Calculated properties

[strained cells' levels (r2SCAN, without spin-orbit coupling)] TlInSe2 (thallium indium selenide) (space group R3m), temperature: 300, bands: hse06, carriers: electrons, doping: 19: electrons' deformation potential = 0.7 eV
[strained cells' levels (r2SCAN, without spin-orbit coupling)] pyrite-type CdSe2 (space group Pa-3), temperature: 600, bands: hse06, carriers: electrons, doping: 19: electrons' deformation potential = 2.5 eV
[strained cells' levels (r2SCAN, without spin-orbit coupling)] IrGaSi (space group Aea2), temperature: 900, bands: hse06, carriers: electrons, doping: 19: electrons' deformation potential = 4.0 eV
[strained cells' levels (r2SCAN, without spin-orbit coupling)] PdAg2O3 (space group P63cm): electrons' deformation potential = 2.9 eV
[strained cells' levels (r2SCAN, without spin-orbit coupling)] Zn2Mo3O8 (space group P63mc), temperature: 900, bands: hse06, carriers: electrons, doping: 19: electrons' deformation potential = 0.7 eV
[strained cells' levels (r2SCAN, without spin-orbit coupling)] Te5S (space group C2), temperature: 600, bands: hse06, carriers: electrons, doping: 19: electrons' deformation potential = 2.5 eV
[strained cells' levels (r2SCAN, without spin-orbit coupling)] Zn4SiO6 (space group I-42d), temperature: 300, bands: hse06, carriers: electrons, doping: 19: electrons' deformation potential = 4.2 eV
[strained cells' levels (r2SCAN, without spin-orbit coupling)] SnInCo3S2 (space group R-3m): electrons' deformation potential = 1.6 eV
[strained cells' levels (r2SCAN, without spin-orbit coupling)] LaCo4Sn3Sb9 (space group R3), temperature: 300, bands: hse06, carriers: electrons, doping: 19: electrons' deformation potential = 1.6 eV
[strained cells' levels (r2SCAN, without spin-orbit coupling)] In6S7 (hexaindium heptasulfide) (space group P21/m): electrons' deformation potential = 1.5 eV
[strained cells' levels (r2SCAN, without spin-orbit coupling)] Sc2TeSe2 (space group Immm): electrons' deformation potential = 3.9 eV
[strained cells' levels (r2SCAN, without spin-orbit coupling)] pyrite-type zinc diselenide, temperature: 600, bands: hse06, carriers: electrons, doping: 19: electrons' deformation potential = 2.5 eV
[strained cells' levels (r2SCAN, without spin-orbit coupling)] CdBiTeI3 (space group P3m1), temperature: 900, bands: hse06, carriers: electrons, doping: 19: electrons' deformation potential = 3.6 eV
[strained cells' levels (r2SCAN, without spin-orbit coupling)] InCsTe2 (space group I-42d), temperature: 300, bands: hse06, carriers: electrons, doping: 19: electrons' deformation potential = 2.6 eV
[strained cells' levels (r2SCAN, without spin-orbit coupling)] Se2S (space group C2): electrons' deformation potential = 3.7 eV
[strained cells' levels (r2SCAN, without spin-orbit coupling)] ZnSb2 (space group P21/c), temperature: 600, bands: hse06, carriers: electrons, doping: 19: electrons' deformation potential = 2.4 eV
[strained cells' levels (r2SCAN, without spin-orbit coupling)] Te7S2 (space group C2), temperature: 300, bands: hse06, carriers: electrons, doping: 19: electrons' deformation potential = 2.3 eV
[strained cells' levels (r2SCAN, without spin-orbit coupling)] Li3Hf2Zr2Ni4In3Pb (space group Cm), temperature: 300, bands: hse06, carriers: electrons, doping: 19: electrons' deformation potential = 0.2 eV
[strained cells' levels (r2SCAN, without spin-orbit coupling)] HgAsP (space group P41212), temperature: 600, bands: hse06, carriers: electrons, doping: 19: electrons' deformation potential = 5.5 eV
[strained cells' levels (r2SCAN, without spin-orbit coupling)] Ni2Ag3LiO6 (space group C2/m), temperature: 600, bands: hse06, carriers: electrons, doping: 19: electrons' deformation potential = 2.5 eV
[strained cells' levels (r2SCAN, without spin-orbit coupling)] HgLi2GeTe4 (space group I-42m), temperature: 600, bands: hse06, carriers: electrons, doping: 19: electrons' deformation potential = 2.2 eV
[strained cells' levels (r2SCAN, without spin-orbit coupling)] NbTeI3 (space group P2/c), temperature: 600, bands: hse06, carriers: electrons, doping: 19: electrons' deformation potential = 0.7 eV
[strained cells' levels (r2SCAN, without spin-orbit coupling)] Mg4Sb2Te (space group R-3m), temperature: 300, bands: hse06, carriers: electrons, doping: 19: electrons' deformation potential = 1.7 eV
[strained cells' levels (r2SCAN, without spin-orbit coupling)] marcasite-type ruthenium diarsenide: electrons' deformation potential = 1.5 eV